Computed values

Calculations on CaSn2S3 [#164] with PBEsol yield a lowest zone-centre optic mode frequency (negative when imaginary) of 57.43 cm⁻¹. With PBEsol, we obtain for GaAl2B2N5 [#44] a shear modulus (VRH average) of 161.7 GPa, a Young's modulus (Voigt–Reuss–Hill average) of 398.8 GPa, a Poisson's ratio (Voigt–Reuss–Hill average) of 0.234, a HV (empirical estimate) of 24.41 GPa and a polycrystalline longitudinal sound velocity of 10.58 km/s. Calculations on BiSbSTe2 [#8] with r2SCAN+D3(BJ) yield a Te–neighbour distance averaged over the 3 closest atoms of 3.045 Å. With mBJ, we obtain for ordered In0.25Ga0.25Al0.5N [#166] (pressure: 10 GPa) a calculated lowest direct band-gap energy E_dir of 4.025 eV.